DFT results

| Compound | Symmetry | System | Theory | Result | observed |
|---|---|---|---|---|---|
| Na$_3$AlAs$_2$(121) slab | Ibam | - | r2SCAN | surface energy 0.4 J/m² | - |
| MgGaON | Pca2$_1$ | - | r2SCAN | formation energy -1.7 eV per atom | - |
| Mn$_5$C$_2$ | C2/c | - | r2SCAN+rVV10 | width of the hyperbolic range of photon energy 0.00 eV; chroma C* 4; lightness L* 77; redness a* 0.00; yellowness b* 4; least plasma energy over polarisations 1.69 eV | - |
| Mg$_4$ZnSe$_5$ | I$\bar{4}$ | - | r2SCAN+rVV10 | shear modulus 19 GPa; Young's modulus 51 GPa | - |
| MnNbCl$_6$ | R$\bar{3}$ | - | r2SCAN+U | density 3.14 g/cm³; energy above competing phases 71 meV/atom | - |
| NbRhSb | Pnma | - | time-dependent r2SCAN | main peak of electron energy loss by TDDFT 21.1 eV | - |
| Sr$_3$Ni$_2$O$_5$ | Immm | - | Boltzmann equation in the hybrid HSE06 | share of the lattice thermal conductivity that is tunnelling between modes at 300 K by the Boltzmann equation in HSE06 4.20 %; ratio of the best direction's lattice thermal conductivity to the worst's at 300 K by the Boltzmann equation in HSE06 1.69; lattice thermal conductivity in its worst direction at 300 K by the Boltzmann equation in HSE06 5.85 W/(m K); mean width of the phonons, as a share of their frequency, in HSE06 at 300 K 2.2 %; mean lattice thermal conductivity in HSE06 at 300 K 7.34 W/(m K) | - |
| Mg3ZnO4 | Cm | - | HSE06 | calculated least direct gap 4.32 eV | - |
| Sc2OSe2 | P21/c | - | HSE06 | calculated band gap 2.1 eV | - |
| Ti$_3$GaC$_2$ MAX phase | - | - | anisotropic Eliashberg theory in r2SCAN | superconducting temperature by anisotropic Eliashberg theory in r2SCAN, with any correction for spin-orbit coupling 0.0 K | - |
| Co2B | I4/mcm | (101) surface | r2SCAN | surface energy 2.8 J/m² | - |
| Cd$_2$P$_2$O$_7$(011) slab | P$\bar{1}$ | - | r2SCAN | surface energy 0.4 J/m² | - |
| Hf2Pt3 | Cmcm | - | r2SCAN+rVV10 | shear modulus 65 GPa; Young's modulus 176 GPa | - |
| γ-Sr$_2$GeSe$_4$ | - | - | r2SCAN+rVV10 | density 4.64 g/cm³; energy above competing phases -12 meV/atom; cohesive energy 4.18 eV/atom | density = 4.66 g/cm³ (orthorhombic, calculated from lattice parameters) |
| SrCaLaBiO6 | Pc | - | r2SCANh | calculated least direct gap 4.13 eV; calculated band gap with spin-orbit coupling 3.92 eV; density 6.42 g/cm³; energy above competing phases -25 meV/atom | - |
| Sr$_5$In$_2$Bi$_6$(110) slab | Pbam | - | r2SCAN+rVV10 | surface energy 0.6 J/m² | - |